Simulation summary

RhCu2Al3 (P4/mmm)
functional: M06-SX
DOS within ~0.2 eV of E_F: 0.228 states/eV per atom

Ni4AgSb (C2/m)
functional: HSE06
remark: doubtful: the k-mesh, or the interpolation on it, may be too coarse
DOS within ~0.2 eV of E_F: 0.451 states/eV per atom

Y2TiIn2 (Immm), lattice fixed to that of Y2ScIn2
functional: HSE06
DOS within ~0.2 eV of E_F: 0.400 states/eV per atom
spin polarisation in the vicinity of the Fermi level: 26.24 %
max. atomic spin moment m_s: 1.564 μB

PtCu2Al4 (Cmmm)
functional: rSCAN
DOS within ~0.2 eV of E_F: 0.178 states/eV per atom

Au4AgIn (C2/m)
functional: PBEsol
DOS within ~0.2 eV of E_F: 0.321 states/eV per atom
Hill shear modulus: 19.65 GPa
Young's modulus (Voigt–Reuss–Hill average): 56.36 GPa
unscreened plasma energy averaged over polarisation directions: 7.763 eV
mean ρ_0 × λ over crystal directions: 9.758 10⁻¹⁶ Ω m²
Poisson's ratio ν_H in the Hill approximation: 0.434

PtNi4 (I4/m), under uniaxial strain of -4.5% in the [110] direction
functional: PBEsol+SOC
DOS within ~0.2 eV of E_F: 1.563 states/eV per atom
max. atomic spin moment m_s: 0.632 μB
maximum on-site orbital magnetic moment (absolute value): 0.103 μB

ZnGa3Al4 (Imm2)
functional: HSEsol
DOS within ~0.2 eV of E_F: 0.325 states/eV per atom

CaRh2B2 (Fddd)
functional: PBEsol
DOS within ~0.2 eV of E_F: 0.191 states/eV per atom